Simulation summary

When the neutral S_Mo defect in WTiMo2S8 (Imm2, no. 44) (supercell size: 24 atoms, reference: pure elements) is calculated with rVV10, the defect formation enthalpy ΔHf is 5.40 eV.